First-principles data

Q: What does r2SCAN give for Sr2BaGe3O9 (P-1)?
A: The net spin moment is 0.00 μB/atom.

Q: What does HSE06 give for KBiOTe (P4/nmm)?
A: The net spin moment is 0.00 μB/atom.

Q: What does r2SCAN give for radium magnesium tungsten oxide (Ra2MgWO6) (Fm-3m)?
A: The net spin moment is 0.00 μB/atom.

Q: What does r2SCAN give for Pd6CaNa2RbB2 (P6/mmm)?
A: The net spin moment is 0.00 μB/atom.

Task: estimate the r2SCAN+U result for zinc platinum vanadium oxide (ZnPtV2O8) (Pnnm).
Answer: net spin moment 0.00 μB/atom

Q: What does r2SCAN give for BiHf23O48 (Imm2)?
A: The net spin moment is 0.00 μB/atom.

Q: What does HSE06 give for TaSi4N7 (P63mc)?
A: The net spin moment is 0.00 μB/atom.

Q: What does r2SCAN+rVV10 give for lithium hexafluorostannate (P-31m)?
A: The net spin moment is 0.00 μB/atom.

Q: What does r2SCAN give for the Ba-Pt-Al compound BaPt4Al4 (P4/nmm)?
A: The net spin moment is 0.00 μB/atom.

Task: estimate the r2SCAN result for Ta3Ga2N (P4132).
Answer: net spin moment 0.00 μB/atom

Task: estimate the r2SCAN result for CsVTeO6 (Ima2).
Answer: net spin moment 0.00 μB/atom

Task: estimate the HSE06 result for nickel titanium oxide (NiTi2O5) (Cmcm).
Answer: net spin moment 0.00 μB/atom

Q: What does r2SCAN give for CALYO (Cmcm)?
A: The net spin moment is 0.00 μB/atom.

Task: estimate the r2SCANh result for Cu23BiAgAs7S32 (Cm).
Answer: net spin moment 0.00 μB/atom

Q: What does r2SCAN give for antiperovskite Co3MgC?
A: The net spin moment is 0.00 μB/atom.

Q: What does r2SCAN give for the Ni-Rh-Ga-Sn compound Ni2Rh2Ga3Sn2 (P4/nmm)?
A: The net spin moment is 0.00 μB/atom.

Q: What does r2SCAN+rVV10 give for Ra2LiPO2N2 (Cmc21)?
A: The net spin moment is 0.00 μB/atom.

Task: estimate the r2SCAN result for BeFe4SbAs (P4/mbm).
Answer: net spin moment 1.41 μB/atom

Q: What does r2SCAN give for magnesium zinc aluminum nitride (MgZn2AlN3) (R3m)?
A: The net spin moment is 0.00 μB/atom.

Task: estimate the r2SCAN+rVV10 result for calcium hexaboride (Pm-3m).
Answer: net spin moment 0.00 μB/atom

Task: estimate the r2SCAN result for V2Hf2NaGe2O (P4/nmm).
Answer: net spin moment 0.00 μB/atom

Task: estimate the revTPSS result for scandium zirconium nitride (Sc4ZrN4) (C2/m).
Answer: net spin moment 0.00 μB/atom

Task: estimate the PBEsol result for HgPt6Pd2BaSi8 (P1).
Answer: net spin moment 0.00 μB/atom

Task: estimate the r2SCAN result for Ta2Zr3Li2C4N2 (P-3m1).
Answer: net spin moment 0.00 μB/atom